Relaxed structures from a DFT study of interstitial C near the interface of amorphous Al2O3 on amorphous InGaZnO4

They can include metastable forms and reference structures, such as a clean host or a free molecule. Learned potentials proposed many of the starting structures, and made any amorphous part.

A periodic cell (Al52CGa20In20O158Zn20, charge +1, net moment 1 μB), relaxed in r2SCAN:
271
Lattice="11 0 0 0 11 0 0 0 25.6374" pbc="T T T"
O 7.558 9.473 0.228
O 0.275 9.913 0.21
Ga 8.29 3.731 0.315
In 2.561 3.953 0.505
O 5.669 7.175 0.641
Zn 3.57 0.552 0.72
Zn 6.992 0.256 0.763
In 9.402 9.097 1.039
Ga 5.686 5.295 1.066
O 8.937 5.325 1.065
In 3.558 7.503 1.126
O 5.852 3.243 1.174
In 10.919 6.142 1.161
O 1.379 7.721 1.154
O 3.833 5.373 1.351
O 9.102 2.668 1.618
O 0.399 0.969 1.733
O 3.11 2.208 1.693
Zn 0.008 2.909 1.672
O 3.292 9.883 1.704
Zn 1.419 9.655 1.831
O 0.925 4.524 2.171
O 5.785 0.319 2.405
O 8.708 10.655 2.391
O 9.613 7.545 2.517
Ga 5.726 2.157 2.58
O 6.382 5.594 2.848
Zn 8.411 5.828 2.915
Ga 10.286 0.341 3.037
O 4.273 7.731 3.12
Ga 2.826 2.075 3.482
Zn 8.828 2.938 3.503
O 0.314 9.754 3.458
In 4.197 9.928 3.579
O 7.112 2.183 3.816
O 1.044 6.756 3.757
O 4.57 2.753 3.925
Zn 4.955 4.767 3.946
Ga 1.312 4.917 3.983
Ga 10.683 7.986 3.958
In 7.306 10.973 4.113
O 9.378 4.615 4.229
O 1.523 3.048 4.256
Zn 2.869 7.148 4.335
In 6.023 7.381 4.295
O 10.035 1.498 4.439
O 2.886 0.498 4.452
O 3.182 5.209 4.603
O 5.949 9.454 4.554
O 7.919 6.963 4.989
Zn 1.432 10.146 5.033
O 2.903 8.912 5.124
O 8.708 10.082 5.403
Ga 5.813 2.554 5.473
O 6.198 4.373 5.505
Zn 0.141 2.946 5.6
O 10.645 8.194 5.756
In 8.323 5.069 5.943
O 6.653 1.009 5.955
O 0.864 4.946 5.968
O 4.994 6.911 6.115
In 9.678 0.577 6.41
Zn 2.915 1.002 6.532
In 2.814 4.178 6.481
O 4.249 2.499 6.612
In 8.641 8.298 6.56
Zn 0.315 6.625 6.734
O 0.684 10.803 6.683
In 3.88 8.434 6.926
O 1.605 2.47 7.027
O 9.756 2.665 6.98
Zn 5.693 5.49 7.31
O 4.149 10.585 7.285
O 9.416 6.396 7.377
O 1.75 7.821 7.597
In 6.387 10.921 7.665
O 7.45 4.496 7.776
O 7.027 8.908 7.772
Ga 0.769 9.404 7.876
O 8.443 0.512 8.144
O 4.078 4.608 8.141
In 8.098 2.635 8.507
Ga 4.439 2.754 8.558
In 0.259 2.949 8.595
O 10.077 9.192 8.645
O 6.098 1.941 8.678
Zn 8.563 5.592 8.988
O 4.202 8.514 9.028
O 5.979 6.246 9.206
Ga 3.89 10.444 9.175
O 1.963 9.926 9.293
O 3.401 1.335 9.394
O 9.543 3.892 9.55
Zn 2.34 7.915 9.583
In 6.309 8.27 9.635
O 10.89 1.242 9.713
O 1.858 3.732 9.727
O 5.712 10.473 9.848
In 9.306 10.98 10.008
Zn 1.596 0.581 10.148
Ga 4.715 5.332 10.15
Ga 9.945 8.02 10.106
O 8.335 7.116 10.231
O 0.536 7.162 10.229
O 4.606 3.49 10.457
Zn 6.139 1.359 10.598
O 8.084 1.623 10.61
O 3.199 6.444 10.606
In 1.313 5.389 10.82
Ga 2.966 2.868 11.041
O 9.768 9.415 11.368
In 9.329 3.005 11.594
O 2.099 1.445 11.782
O 0.07 4.089 11.888
O 5.372 5.918 11.924
Zn 7.456 6.291 11.868
O 3.335 9.256 11.856
Ga 4.227 7.482 11.951
O 5.906 8.46 11.999
O 5.15 1.145 12.228
O 7.939 4.464 12.202
Zn 5.037 10.253 12.298
O 2.614 4.292 12.475
O 10.107 1.298 12.784
Ga 0.907 1.134 13.131
Ga 9.774 8.84 13.125
Al 1.069 3.971 13.284
O 8.299 7.635 13.27
Ga 2.247 8.986 13.335
Zn 4.242 4.997 13.36
O 0.524 8.065 13.415
O 3.282 7.187 13.497
Ga 5.789 1.919 13.723
O 5.621 3.74 13.822
Al 7.426 4.03 13.831
Ga 6.697 8.389 13.839
O 7.633 2.213 13.925
O 1.439 10.616 13.935
O 0.198 5.364 14.137
O 6.277 10.157 14.092
O 1.161 2.58 14.253
O 9.494 3.967 14.262
C 9.906 5.12 14.492
O 9.498 9.908 14.573
In 9.177 1.023 14.726
Al 0.617 7.002 14.827
O 7.311 5.449 14.941
O 3.009 9.106 15.102
O 5.657 7.542 15.222
Al 3.669 7.422 15.338
O 5.258 1.351 15.428
O 4.112 5.598 15.389
Al 8.764 6.354 15.722
O 2 6.63 15.73
Al 1.904 10.372 15.706
Al 6.184 10.854 15.714
O 10.292 7.356 15.847
O 3.023 3.337 15.906
Al 5.791 5.612 15.877
Al 1.312 2.494 16.091
O 10.44 1.964 16.165
Al 2.519 4.986 16.238
O 8.098 8.123 16.164
Al 9.73 9.02 16.151
O 7.845 0.19 16.271
O 2.149 0.966 16.319
O 0.392 9.722 16.432
Al 4.554 2.667 16.463
O 0.675 4.19 16.55
O 5.747 3.977 16.748
O 5.505 9.664 16.798
Al 9.843 3.49 16.891
Al 6.501 8.117 16.92
O 8.883 5.043 17.021
O 8.09 2.719 17.257
O 3.918 7.62 17.309
O 6.556 6.297 17.395
Al 7.288 4.255 17.586
O 2.695 10.111 17.68
Al 7.904 1.075 17.815
Al 4.172 9.264 17.868
O 4.237 1.853 17.975
O 2.612 5.182 17.976
Al 0.937 9.534 18.122
Al 2.582 0.981 18.198
O 1.454 2.448 18.187
Al 2.743 6.859 18.416
Al 1.127 4.265 18.546
O 1.334 7.883 18.55
O 10.126 9.028 18.561
O 6.468 0.471 18.65
O 10.215 3.387 18.657
O 6.794 8.447 18.684
O 9.352 0.752 18.779
O 0.848 0.123 18.945
Al 10.893 1.739 18.942
O 0.052 5.656 18.873
Al 7.187 6.717 19.126
O 7.485 4.655 19.311
Al 9.421 4.971 19.341
Al 10.659 7.349 19.265
O 8.915 6.746 19.362
Al 5.087 1.426 19.511
O 4.568 9.272 19.636
Al 9.487 10.235 19.702
Al 6.391 9.893 19.797
O 3.318 0.777 19.938
O 3.443 6.739 20.023
O 1.837 4.217 20.34
O 5.936 6.315 20.327
O 5.969 2.735 20.465
O 7.99 10.152 20.534
O 0.44 1.827 20.641
Al 1.003 0.096 20.821
Al 6.133 4.557 20.788
Al 4.865 7.699 20.791
O 5.571 0.274 20.9
O 2.061 9.653 20.86
O 9.772 4.644 21.032
O 0.11 7.387 20.992
Al 3.764 10.35 21.014
Al 2.932 5.421 21.072
O 10.443 10.302 21.139
O 6.242 8.702 21.45
Al 1.329 3.001 21.521
O 4.361 4.512 21.634
Al 6.584 1.601 21.837
Al 1.654 8.103 21.79
Al 0.072 5.734 21.876
O 3.655 8.289 22.032
O 1.855 6.259 22.195
Al 7.588 9.581 22.162
O 8.242 2.306 22.267
O 7.164 4.824 22.3
Al 8.828 4.146 22.441
O 2.697 2.401 22.522
O 1.042 0.322 22.624
O 0.511 3.995 22.683
O 3.888 10.903 22.807
Al 4.138 3.33 22.937
Al 10.601 10.174 22.932
O 6.993 0.073 23.033
O 9.048 9.045 23.032
O 5.602 2.354 23.147
O 9.794 5.906 23.146
O 0.74 8.754 23.29
Al 2.494 0.815 23.357
O 5.007 6.425 23.557
Al 6.558 5.745 23.702
Al 4.149 7.907 23.663
Al 9.272 7.428 23.797
Al 5.365 10.82 23.798
Al 8.693 1.686 23.885
O 9.998 0.519 24.203
O 9.317 3.511 24.202
O 7.565 7.138 24.206
O 5.374 9.107 24.262
Al 0.094 3.955 24.355
O 4.053 3.461 24.702
O 2.844 8.061 24.807
O 2.169 0.557 25.024
Al 5.717 2.638 25.036
Al 1.047 8.364 25.031
O 6.677 4.585 25.076
O 7.508 1.946 25.205
O 0.995 5.178 25.219
Al 6.56 8.207 25.216
O 5.216 0.802 25.281
O 10.252 7.654 25.262
O 0.596 2.597 25.363
Al 0.447 0.758 25.507

A periodic cell (Al52CGa20In20O158Zn20), relaxed in r2SCAN:
271
Lattice="11 0 0 0 11 0 0 0 25.6374" pbc="T T T"
O 7.584 9.487 0.207
O 0.295 9.925 0.233
Ga 8.296 3.773 0.315
In 2.572 3.948 0.503
O 5.698 7.174 0.631
Zn 7.001 0.267 0.717
Zn 3.571 0.539 0.705
In 9.422 9.1 1.044
Ga 5.692 5.294 1.082
O 8.966 5.353 1.078
In 3.579 7.514 1.091
O 1.397 7.728 1.136
O 5.86 3.235 1.167
In 10.954 6.152 1.182
O 3.839 5.387 1.31
O 9.094 2.677 1.586
O 3.353 9.812 1.607
O 0.421 0.982 1.738
O 3.107 2.205 1.651
Zn 10.995 2.904 1.652
Zn 1.474 9.649 1.846
O 0.953 4.481 2.166
O 5.829 0.302 2.35
O 8.783 10.648 2.4
O 9.65 7.566 2.526
Ga 5.789 2.135 2.575
O 6.396 5.546 2.858
Zn 8.448 5.844 2.947
Ga 10.358 0.317 3.07
O 4.292 7.691 3.095
Ga 2.846 2.027 3.446
Zn 8.855 2.898 3.491
O 0.396 9.749 3.486
In 4.269 9.876 3.513
O 1.035 6.725 3.706
O 7.159 2.125 3.817
O 4.593 2.708 3.896
Zn 4.991 4.713 3.984
Ga 1.335 4.88 3.967
Ga 10.727 8.006 3.974
In 7.361 10.928 4.09
O 2.923 0.376 4.202
O 9.405 4.569 4.213
O 1.629 3.019 4.342
Zn 2.853 7.137 4.269
In 6.03 7.314 4.307
O 6.035 9.375 4.447
O 10.103 1.499 4.454
O 3.211 5.213 4.583
O 7.957 6.894 4.951
Zn 1.594 10.184 5.038
O 2.964 8.836 5.147
O 8.776 10.064 5.397
Ga 5.731 2.442 5.484
Zn 0.137 2.965 5.639
O 6.189 4.246 5.553
O 10.697 8.191 5.784
O 6.526 0.87 5.887
O 0.859 4.917 5.892
In 8.325 4.99 5.925
O 5.107 6.813 6.183
In 9.764 0.555 6.418
In 2.799 4.106 6.407
In 8.66 8.254 6.532
O 4.148 2.402 6.603
Zn 0.316 6.555 6.7
O 0.827 10.779 6.736
Zn 2.737 0.917 7.038
O 9.747 2.653 7.02
In 3.87 8.257 6.962
O 1.529 2.542 7.157
O 9.445 6.33 7.31
O 4.154 10.366 7.327
Zn 5.739 5.364 7.359
O 1.745 7.676 7.604
In 6.334 10.84 7.638
O 7.032 8.843 7.749
O 7.498 4.491 7.809
Ga 0.76 9.281 7.845
O 8.421 0.443 8.077
O 4.024 4.569 8.141
In 8.1 2.58 8.468
Ga 4.38 2.655 8.533
O 6.076 1.888 8.595
O 10.102 9.038 8.686
In 0.256 3.003 8.754
Zn 8.762 5.556 8.954
O 3.278 1.144 9.08
O 4.233 8.275 9.114
Ga 3.844 10.184 9.213
O 1.925 9.726 9.327
O 5.982 6.023 9.421
Zn 2.078 7.624 9.573
In 6.383 8.145 9.594
O 10.9 1.175 9.708
O 9.488 3.835 9.662
O 5.62 10.442 9.905
In 9.33 10.859 9.9
O 1.708 3.808 10.031
Ga 4.412 5.219 10.04
Zn 1.619 0.496 10.078
O 8.305 7.073 10.201
O 0.387 6.8 10.338
Ga 9.976 7.926 10.273
O 4.535 3.349 10.363
Zn 6.104 1.397 10.518
O 8.06 1.501 10.543
O 3.022 6.371 10.698
Ga 2.934 2.935 11.214
Zn 7.038 5.65 11.218
O 9.928 9.442 11.387
In 1.125 5.201 11.524
In 9.161 2.835 11.637
O 2.25 1.315 11.709
Ga 4.197 7.467 11.7
O 3.385 9.335 11.721
O 5.197 5.788 11.874
O 5.9 8.4 11.853
Zn 5.122 10.341 11.986
O 5.223 1.247 12.211
O 10.989 3.359 12.344
O 8.104 4.539 12.328
O 2.766 4.163 12.571
O 10.199 0.8 12.817
C 8.969 7.301 12.822
Ga 0.92 1.515 12.92
Ga 10.654 9.903 13.07
O 8.031 7.665 13.346
O 0.831 8.318 13.322
Ga 2.51 9.208 13.327
Zn 4.343 4.824 13.391
O 0.428 5.563 13.49
O 3.952 7.623 13.564
Ga 5.94 1.993 13.682
O 7.816 2.152 13.706
Ga 5.791 8.364 13.76
O 1.383 10.727 13.845
O 5.89 3.809 13.979
Al 7.738 4.067 14.014
Al 0.059 3.963 14.133
O 6.032 10.13 14.056
O 0.997 2.479 14.407
Al 0.613 6.971 14.451
O 9.533 9.913 14.536
In 9.261 1.055 14.84
O 9.406 3.782 14.84
O 7.457 5.562 15.048
O 3.062 9.234 15.148
O 4.132 5.657 15.347
O 5.323 1.446 15.383
O 10.182 7.181 15.443
Al 3.637 7.476 15.423
O 5.737 7.556 15.425
O 1.979 6.706 15.487
Al 1.852 10.414 15.656
Al 6.114 10.879 15.656
O 3.07 3.37 15.866
Al 5.826 5.668 15.882
Al 9.834 8.906 15.933
O 0.655 4.267 16.026
Al 2.446 5.025 16.048
Al 1.413 2.499 16.129
Al 8.656 6.441 16.069
O 7.769 0.262 16.206
O 2.214 0.95 16.321
Al 4.594 2.73 16.443
O 8.259 8.197 16.416
O 0.422 9.607 16.401
O 10.51 1.857 16.482
Al 9.784 3.541 16.682
O 5.74 4.075 16.807
O 5.518 9.709 16.831
Al 6.586 8.217 16.986
O 8.057 2.769 17.236
O 8.935 5.111 17.207
O 3.859 7.636 17.309
O 6.681 6.35 17.421
Al 7.28 4.293 17.657
O 2.699 10.125 17.738
Al 7.867 1.106 17.776
O 2.463 5.223 17.818
O 4.274 1.887 17.946
Al 4.165 9.276 17.878
O 1.528 2.571 18.061
Al 0.947 9.554 18.136
Al 2.611 1.005 18.174
Al 2.703 6.843 18.407
O 10.309 3.493 18.505
O 1.345 7.906 18.574
O 6.466 0.498 18.659
Al 10.865 1.773 18.67
Al 1.148 4.29 18.672
O 6.776 8.482 18.75
O 10.206 9.082 18.687
O 0.857 0.207 18.838
O 9.302 0.791 18.758
O 0.111 5.722 18.937
Al 7.213 6.76 19.187
Al 9.457 5.012 19.265
Al 10.68 7.418 19.335
O 7.488 4.688 19.366
O 8.942 6.795 19.377
Al 5.096 1.471 19.498
O 4.551 9.297 19.647
Al 9.463 10.306 19.71
Al 6.373 9.943 19.828
O 3.314 0.845 19.916
O 3.464 6.705 19.983
O 1.9 4.226 20.353
O 5.945 6.349 20.355
O 0.447 1.922 20.458
O 5.981 2.763 20.462
O 7.975 10.188 20.552
Al 0.974 0.202 20.742
Al 6.152 4.583 20.807
Al 4.857 7.73 20.781
O 2.031 9.731 20.843
O 5.548 0.312 20.894
O 9.787 4.667 20.983
Al 3.738 10.413 20.985
Al 2.959 5.448 21.104
O 0.102 7.45 21.053
O 10.428 10.415 21.13
Al 1.312 2.987 21.499
O 6.22 8.739 21.468
O 4.389 4.541 21.644
Al 6.599 1.621 21.837
Al 1.653 8.167 21.804
Al 0.07 5.759 21.863
O 3.619 8.286 22.009
O 1.847 6.281 22.186
Al 7.589 9.597 22.174
O 8.26 2.322 22.261
O 7.185 4.842 22.307
Al 8.856 4.175 22.414
O 1.021 0.477 22.548
O 2.711 2.444 22.502
O 0.491 3.993 22.66
O 3.867 10.917 22.784
Al 4.155 3.351 22.934
Al 10.613 10.254 22.907
O 6.974 0.084 23.02
O 9.069 9.072 23.01
O 5.615 2.376 23.135
O 9.783 5.926 23.116
Al 2.486 0.857 23.332
O 0.777 8.87 23.289
O 5.023 6.445 23.529
Al 4.149 7.916 23.641
Al 6.572 5.764 23.707
Al 9.281 7.455 23.781
Al 5.348 10.827 23.776
Al 8.719 1.729 23.888
O 10.011 0.539 24.199
O 9.326 3.537 24.196
O 7.574 7.169 24.186
Al 0.108 3.953 24.347
O 5.366 9.117 24.256
O 4.067 3.475 24.692
O 2.834 8.044 24.767
O 2.167 0.547 24.989
Al 5.721 2.638 25.032
Al 1.054 8.398 25.026
O 6.695 4.609 25.082
O 5.206 0.813 25.249
O 7.511 1.954 25.183
O 0.998 5.174 25.217
O 10.278 7.671 25.231
Al 6.568 8.226 25.212
O 0.603 2.591 25.346
Al 0.462 0.759 25.52

A periodic cell (Al52CGa20In20O158Zn20), relaxed in r2SCAN:
271
Lattice="11 0 0 0 11 0 0 0 25.6374" pbc="T T T"
O 7.591 9.493 0.189
O 0.296 9.922 0.214
Ga 8.308 3.783 0.317
In 2.577 3.955 0.498
O 5.702 7.18 0.629
Zn 3.582 0.548 0.706
Zn 7.059 0.282 0.754
In 9.424 9.1 1.029
Ga 5.694 5.298 1.074
O 8.977 5.353 1.103
In 3.581 7.52 1.08
O 1.4 7.734 1.137
O 5.844 3.24 1.16
In 10.963 6.157 1.215
O 3.84 5.392 1.311
O 3.089 2.215 1.646
O 9.095 2.677 1.584
Zn 10.995 2.897 1.642
O 3.337 9.815 1.585
O 0.411 0.973 1.726
Zn 1.459 9.664 1.844
O 0.95 4.461 2.179
O 5.802 0.309 2.343
O 8.735 10.683 2.344
O 9.617 7.585 2.523
Ga 5.754 2.144 2.566
O 6.381 5.554 2.849
Ga 10.312 0.329 3.039
Zn 8.434 5.852 2.966
O 4.273 7.7 3.08
Ga 2.807 2.053 3.439
Zn 8.826 2.922 3.479
O 0.347 9.76 3.467
In 4.238 9.889 3.488
O 0.982 6.718 3.666
O 7.134 2.14 3.789
O 4.556 2.726 3.881
Zn 4.937 4.741 3.945
Ga 1.291 4.881 3.98
Ga 10.697 8.016 3.971
In 7.319 10.951 4.073
O 2.89 0.39 4.152
O 9.379 4.569 4.249
Zn 2.81 7.136 4.22
In 6.008 7.333 4.282
O 10.078 1.517 4.422
O 1.608 3.018 4.396
O 5.991 9.4 4.454
O 3.157 5.218 4.559
O 7.923 6.88 4.935
Zn 1.553 10.248 5
O 2.878 8.855 5.071
O 8.767 10.06 5.319
Ga 5.662 2.476 5.479
O 6.121 4.279 5.523
Zn 0.078 3.007 5.656
O 10.64 8.155 5.78
O 6.515 0.932 5.876
O 0.814 4.937 5.902
In 8.267 4.984 5.95
O 5.01 6.831 6.099
In 9.718 0.567 6.355
In 2.761 4.115 6.403
In 8.615 8.252 6.493
O 4.101 2.391 6.606
O 0.789 10.809 6.711
Zn 0.218 6.539 6.756
In 3.801 8.301 6.866
O 9.698 2.65 7.017
Zn 2.668 0.968 7.059
O 1.47 2.594 7.239
Zn 5.606 5.373 7.302
O 4.047 10.424 7.274
O 9.338 6.308 7.388
O 1.701 7.679 7.583
O 6.934 8.871 7.586
In 6.229 10.86 7.577
O 7.383 4.408 7.782
Ga 0.775 9.295 7.806
O 8.36 0.425 7.995
O 3.942 4.543 8.125
In 8.006 2.522 8.45
Ga 4.333 2.696 8.571
O 10.088 9.023 8.575
O 5.997 1.853 8.673
In 0.158 3.096 8.768
Zn 8.418 5.531 9.025
O 4.095 8.32 8.988
O 3.218 1.182 9.117
O 5.913 6.119 9.191
Ga 3.772 10.231 9.177
O 1.859 9.798 9.326
In 6.235 8.184 9.41
Zn 2.213 7.636 9.544
O 9.313 3.681 9.703
O 10.755 1.218 9.846
O 5.589 10.337 9.785
In 9.239 10.688 9.75
O 8.207 7.267 10.031
Zn 1.54 0.541 10.116
Ga 9.975 7.86 10.11
Ga 4.63 5.273 10.182
O 1.393 3.802 10.339
O 4.439 3.412 10.399
O 0.496 6.915 10.367
Zn 6.055 1.166 10.544
O 7.996 1.208 10.591
O 3.18 6.407 10.739
Ga 2.844 2.99 11.273
O 9.848 9.334 11.286
In 9.558 2.225 11.422
O 2.188 1.346 11.738
In 1.353 5.486 11.663
O 8.859 5.508 11.784
Zn 7.299 6.744 11.809
O 3.407 9.298 11.849
O 5.445 5.888 11.906
Ga 4.255 7.477 11.96
O 5.922 8.429 12.12
O 5.22 1.173 12.264
Zn 5.031 10.277 12.388
O 10.143 3.911 12.54
O 2.842 4.23 12.618
C 8.969 4.602 12.609
O 10.286 0.933 12.882
Ga 9.849 8.954 13.086
Ga 1.102 1.128 13.175
O 8.325 7.831 13.264
Zn 4.46 4.859 13.376
O 0.595 8.22 13.438
Ga 2.354 9.035 13.364
O 3.296 7.261 13.504
O 0.572 5.528 13.64
Ga 6.016 1.959 13.679
O 7.87 2.115 13.81
O 6.017 3.803 13.856
Ga 6.739 8.488 13.893
O 1.648 10.654 14.025
O 6.288 10.235 14.135
Al 7.831 3.963 14.164
O 0.999 2.533 14.306
Al 0.04 4.003 14.329
O 9.569 9.899 14.636
Al 0.688 6.922 14.654
In 9.355 1.006 14.858
O 9.432 3.732 15.062
O 7.519 5.532 15.082
O 3.219 9.153 15.135
O 4.209 5.641 15.342
Al 3.713 7.44 15.335
O 5.796 7.582 15.296
O 5.384 1.466 15.403
O 10.256 7.151 15.639
O 2.036 6.714 15.725
Al 6.218 10.937 15.743
Al 2.068 10.341 15.767
O 3.123 3.355 15.85
Al 5.891 5.691 15.871
Al 1.454 2.492 16.108
O 0.743 4.253 16.075
Al 2.536 5.011 16.099
Al 8.687 6.434 16.119
Al 9.905 8.906 16.07
O 7.87 0.281 16.29
O 2.28 0.965 16.331
O 8.255 8.201 16.406
O 0.535 9.583 16.419
O 10.588 1.838 16.528
Al 4.639 2.729 16.453
Al 9.761 3.469 16.823
O 5.797 4.071 16.773
O 5.576 9.723 16.841
Al 6.58 8.201 16.987
O 8.945 5.095 17.286
O 4.006 7.605 17.326
O 8.076 2.76 17.362
O 6.702 6.357 17.418
Al 7.285 4.298 17.701
O 2.772 10.111 17.68
Al 7.926 1.092 17.859
O 2.568 5.176 17.874
Al 4.235 9.254 17.881
O 4.332 1.903 17.962
O 1.582 2.566 18.082
Al 1.019 9.538 18.142
Al 2.668 1.026 18.179
Al 2.785 6.833 18.38
O 10.354 3.465 18.566
O 1.423 7.901 18.598
O 10.241 9.06 18.624
O 6.501 0.483 18.687
Al 10.94 1.746 18.69
Al 1.201 4.282 18.679
O 0.936 0.184 18.848
O 9.374 0.767 18.8
O 6.8 8.476 18.756
O 0.146 5.713 18.895
Al 7.244 6.765 19.209
Al 9.489 5.023 19.266
Al 10.738 7.4 19.315
O 7.491 4.716 19.398
O 8.981 6.808 19.382
Al 5.138 1.469 19.516
O 4.581 9.301 19.657
Al 9.506 10.258 19.71
Al 6.406 9.93 19.846
O 3.369 0.835 19.909
O 3.494 6.708 19.991
O 1.906 4.231 20.376
O 5.973 6.363 20.38
O 0.496 1.894 20.475
O 6.013 2.766 20.472
O 8.018 10.162 20.557
Al 1.014 0.179 20.756
Al 6.17 4.592 20.824
Al 4.877 7.731 20.79
O 2.079 9.725 20.85
O 5.588 0.313 20.915
O 9.814 4.679 20.983
O 0.145 7.437 21.035
Al 3.78 10.413 20.996
Al 2.981 5.452 21.106
O 10.48 10.36 21.12
Al 1.329 2.985 21.513
O 6.24 8.749 21.48
O 4.408 4.537 21.644
Al 6.624 1.627 21.85
Al 1.687 8.158 21.805
Al 0.099 5.757 21.869
O 3.643 8.28 22.019
O 1.874 6.276 22.201
Al 7.613 9.6 22.187
O 8.285 2.326 22.264
O 7.208 4.843 22.319
Al 8.882 4.181 22.417
O 2.728 2.436 22.506
O 1.042 0.453 22.56
O 0.5 3.987 22.671
O 3.893 10.919 22.79
Al 4.17 3.349 22.936
Al 10.635 10.237 22.91
O 7.005 0.089 23.035
O 9.093 9.069 23.016
O 5.634 2.382 23.141
O 9.807 5.927 23.116
Al 2.506 0.849 23.338
O 0.792 8.849 23.286
O 5.039 6.437 23.538
Al 4.165 7.907 23.648
Al 6.591 5.763 23.714
Al 9.298 7.451 23.786
Al 5.372 10.827 23.789
Al 8.728 1.728 23.894
O 10.023 0.54 24.191
O 9.334 3.544 24.204
O 7.59 7.171 24.187
O 5.376 9.114 24.256
Al 0.113 3.96 24.358
O 4.076 3.479 24.691
O 2.842 8.032 24.764
O 2.177 0.55 24.993
Al 5.728 2.63 25.036
Al 1.061 8.387 25.026
O 6.714 4.618 25.094
O 7.521 1.957 25.189
O 0.999 5.179 25.235
O 10.288 7.661 25.237
Al 6.578 8.228 25.211
O 5.215 0.817 25.253
O 0.609 2.591 25.342
Al 0.468 0.758 25.509
